First-principles data

Q: What does PBEsol give for Li2AgAsSeS3 (space group Cm, monoclinic) (+1.2% biaxial strain parallel to (100))?
A: The computed band gap is 1.1 eV.